DFT results

Formula & Case & Method & Remark & C_Q (e²qQ/h) of ⁶⁷Zn [MHz] \\
\hline
amorphous In-Zn-O with In:Zn = 1:2 & Zn atom (bonded to 4 O; 1.89 Å from the defect) at an O vacancy (charge +2; the missing O was bonded to 2 In and 2 Zn; nearest metals Zn at 1.9 Å, In at 1.9 Å, Zn at 2.0 Å, In at 2.5 Å and Zn at 3.0 Å) & HSE06 on r2SCAN geometries & such values missed their lab check; a learned potential made the glass & -19.3 \\
amorphous In-Ga-Zn-O (In:Ga:Zn = 2:3:1) & Zn atom (bonded to 4 O; 3.60 Å from the defect) at an O vacancy (charge 0; the missing O was bonded to 3 In; nearest metals In at 1.8 Å, In at 2.0 Å, In at 2.5 Å, Zn at 3.4 Å and Ga at 3.5 Å) & HSE06 on r2SCAN geometries & such values missed their lab check; a learned potential made the glass & 17.7 \\